Computed values

ZrSi5N8 (#82) by HSE06@PBE → theoretical widest band gap in the vicinity of the Fermi level 4.789 eV, theoretical gap between the highest occupied and lowest unoccupied levels 4.789 eV
ZnMgO2 (#51), manganese substituting for zinc (MnZn), on 1 of 8 sublattice sites by optB88-vdW → theoretical widest band gap in the vicinity of the Fermi level 0.766 eV, theoretical gap between the highest occupied and lowest unoccupied levels 0.000 eV; vs experimental value: Mg0.5Zn0.5O (alloy): band gap = 4.5 eV (film, metastable solid solution)